DFT results

When the dissociation of adsorbed N2O to adsorbed NO and N on Ru(0001) with 2.5 preadsorbed acetylacetonate ligands per nm² (1.59 nm² cell, acac: acetylacetonate) is calculated with harmonic transition-state theory on r2SCAN+rVV10//rev-vdW-DF2 (remark: the same calculation in rev-vdW-DF2 missed its lab check on clean surfaces' barriers), the log10 of the forward rate coefficient in s⁻¹ at 200 °C is 9.1, the log10 of the forward rate coefficient in s⁻¹ at 300 °C is 9.7, the log10 of the forward rate coefficient in s⁻¹ at 400 °C is 10.2, the log10 k_b (s⁻¹ per site, unit coverages) at 300 °C is -4.7 and the common logarithm of the reaction probability per surface collision from the gas phase at 300 °C, layer blocking not included is 0.0. We ran r2SCAN on Si-site Re at a full 60° dislocation in elemental silicon (space group Fd-3m) (Burgers vector 1/2⟨110⟩, line along ⟨110⟩, glide plane (111), core structure: glide set, with a 5/7 ring and its core atoms paired along the line, one defect per 15.4 Å of line) and found that its distance between rhenium and its closest atom in the bulk, charge -1 is 2.34 Å and its Löwdin partial charge of Re in the bulk for the -1 charge state is 0.06 e. We ran r2SCAN on scandium diffusing by the vacancy mechanism in elemental rhodium (space group Fm-3m) (Rh-site substitutional–vacancy pair, vacancy also on the Rh site) and found that its scandium Bader net charge in the minimum-energy state is 1.59 e, its μ(Sc) in the lowest-energy state is 0 Bohr magnetons, its ΔV_rel (ground state) is -0.5 Å3 and its shortest Sc-Rh distance in the lowest-energy state is 2.65 Å. When a cadmium monovacancy in cadmium(II) telluride (spin-polarized, total moment 0 μB at charge state 0 and 1 μB at charge state -1) is calculated with HSE06 (remark: one charge is never the lowest (negative U); one vibration describes it poorly; such barriers missed their lab check, and real ones can be far lower), the height of the crossing point above the initial-state minimum in the configuration coordinate diagram, electron capture at q = 0 is 0.13 eV. We ran LAK with a full core hole on r2SCAN geometries on an O atom (neighbours Zn at 1.90 Å (which has 4 O), Zn at 1.94 Å (4 O), In at 2.07 Å (5 O)) in amorphous indium gallium zinc oxide with an atomic ratio of In:Ga:Zn = 4:1:1 (defect-free, melt-quenched sample 6, broadened by 1 eV, energy scale aligned to the experimental peak of ZnO) (remark: not checked against measurements; a learned potential made the glass) and found that its O K-edge σ_abs at peak 1 of 3 is 0.86 Mb, its O K-edge absorption cross section at the 2nd of 3 peaks is 0.84 Mb and its O K-edge absorption cross section at the 3rd of 3 peaks is 0.46 Mb. We ran B3LYP-D4/C-PCM with no outer waters on [Sn(C2H7O7P2)(H2O)4]⁺(aq) (roughly square pyramidal, singlet, ligand bound by 1 phosphoryl O, protonated at alcohol O and phosphoryl O ×3; ligand, in any protonation state: 1-hydroxyethane-1,1-diphosphonate) and found that its highest harmonic frequency is 3837 cm⁻¹. When layered hexagonal (held flat) GaN with Gd on 33.3% of the cation sites (clamped to the wurtzite phase's (0001) plane at 0% biaxial strain, one quasi-random Ga32Gd16N48 cell) is calculated with r2SCAN (remark: the same calculation in HSE06 missed its lab check; 4f levels left out), the computed energy band gap (counting any defect levels) is 1.58 eV. We ran r2SCAN-D4//rev-vdW-DF2 on gaseous InC12H33OSi3 in the saturated vapor over solid In2(C4H11OSi)2(CH2SiMe3)4 (C4H11OSi has SMILES C[Si](C)(C)C[O-], CH2SiMe3 has SMILES C[Si](C)(C)[CH2-]) (molecular crystal, space group P-1, 2 formula units per primitive cell, hypothetical packing copied from the Ga analogue) (remark: the same calculation in rev-vdW-DF2 missed its lab check on differences between like compounds; melting and decomposition are ignored; this method overstates metal-organics' vapor pressures, on average over tenfold; a very soft mode may overstate the entropy and pressure) and found that its mole fraction at T(P_vap = 1 Torr) is 1.2e-07. We ran r2SCAN on Sr on Hf's site next to Ti on Hf's site in monoclinic HfO2 (space group P21/c) (charge -2) and found that its average Bader charge of 2 O atoms 3.2 Å from the defect center is -1.29 e, its Q_O (Bader, single atom at r = 3.3 Å from the defect centre) is -1.31 e, its Q_O (Bader, single atom at r = 3.5 Å from the defect centre) is -1.34 e, its average Bader charge of 2 O atoms 4.0 Å from the defect center is -1.35 e, its Q_Hf (Bader, single atom at r = 4.3 Å from the defect centre) is 2.62 e and its Q_O (Bader, single atom at r = 4.3 Å from the defect centre) is -1.35 e. When a 2-atom Sb cluster on monolayer 1T-SnS2 (lowest form found, unreacted with the surface) is calculated with PBEsol (remark: the same calculation in r2SCAN+rVV10 missed its lab check), the binding energy per atom relative to isolated adatoms (positive = bound) is 0.51 eV, the single-atom removal energy, referenced to an isolated adatom on the surface is 1.01 eV and the E_b/n relative to isolated gas-phase atoms (positive = bound) is 2.06 eV. We ran r2SCAN on an In atom (bonded to 6 O; 3.42 Å from the defect) at interstitial H (charge -1; as H on metal; nearest metals Zn at 1.6 Å, Zn at 2.4 Å, In at 2.7 Å, In at 3.3 Å and In at 3.4 Å) in amorphous In-Zn oxide (In:Zn = 2:1) (remark: not checked against measurements; a learned potential made the glass; usually not the lowest form at this charge; without the cell's charged background, about 0.2 eV higher per unit of positive charge; with the core hole its sign may differ) and found that its initial-state contribution to the In 1s binding energy shift from the average over In atoms in the defect-free film is -0.24 eV and its change in the atom's initial-state In 1s binding energy on introducing the defect is 0.14 eV. When a surface Ge atom (bonded to 3 Ge, and to I of the adsorbate; 1.7 Å below the adsorbate-free surface's top heavy atom) beside reacted SiH2I2 (split into H3IO2Si (with H2O2 from the slab, with no bond to the surface), H (on Ge) and I (on Ge)) on OH- and H-passivated Ge(100)-2×1 (one of each per dimer, OH lining one side of the row and H the other) (surface concentration Γ = 0.78 nm⁻²) is calculated with PBEsol ΔSCF on r2SCAN+rVV10 geometries (remark: its lab check passed, but had no case like this; a 3p hole stands in for the 3d one; other products may be lower), the Ge 3d5/2 binding energy (referenced to the vacuum level of the adsorbate-free surface, calibrated to one measured line) is 34.31 eV and the Ge 3d5/2 BE shift from the substrate signal is 0.44 eV. We ran r2SCAN on Os on In's site in zinc-blende InP (space group F-43m) (net spin 0 μB at charge +1 and 1 μB at charge 0) (remark: such barriers missed their lab check, and real ones can be far lower) and found that its Marcus barrier height for electron trapping at the defect with charge +1 is 0.01 eV, its classical hole capture barrier at charge 0 from the configuration coordinate diagram is 0.85 eV and its Marcus barrier height for hole trapping at the defect with charge 0 is 0.77 eV. We ran PBEsol on r2SCAN geometries on an iron substitutional on titanium in Ti2CN (space group I4_1/amd) (alloy with ordered site occupancies) and found that its Fe magnetic moment is 2.10 Bohr magnetons. When the etch step XeF2(g) → 2 F (each on 1 Zr) + Xe (near the surface, with no covalent bond to it) (XeF2 breaking its Xe-F bond) on bare ZrN(100) (1.36 nm² cell) is calculated with r2SCAN+rVV10 (remark: not checked against measurements; no saddle was found), the activation barrier relative to the initial state is 0.00 eV. When a tin substitutional on antimony in stibnite diantimony trisulfide (space group Pnma) (Wyckoff position 4c, coordinated by 5 S at an average distance of 2.70 Å) is calculated with r2SCAN+rVV10 with HSE06 band edges (remark: such peaks were too low in GaN; this method missed its lab check on levels), the PL peak position for radiative electron capture by the 0 charge state is 0.80 eV.